α-WC, under +3.6% shear between [1-100] and [11-20] by SevenNet-0 (machine-learned potential) -> energy relative to the unstrained cell 4.467 meV/atom, shear stress 3.729 GPa
LiScSTe (space group Pmm2), biaxially strained by -3% in the (001) plane by PET-OMat-S (machine-learned potential) -> energy relative to the unstrained cell 15.68 meV/atom, mean in-plane stress, positive in tension -3.701 GPa